Simulation summary

Q: What does PBEsol on HSE06 geometries give for a hydrogen–hydrogen defect pair (H_i–H_i) in ordered Hf0.5Zr0.5O2 (Pc, monoclinic) (polar orthorhombic phase, Hf and Zr in alternate (001) planes, charge -1, spin 1/2, about C1 symmetry, nucleus: Zr with 7 O at 2.06 to 2.33 Å and 1 H at 2.22 Å, 3.71 Å from the atom with the most spin) (remark: hardly checked against measurements for such a metal; this charge is never the stable one; much of the isotropic part may be the PAW potential's error; the isotropic part is numerically unsure by about 3 MHz; the orbital term is left out, and may be large; the isotropic part lacks core polarization)?
A: The isotropic ⁹¹Zr hyperfine coupling a is 10.8 MHz.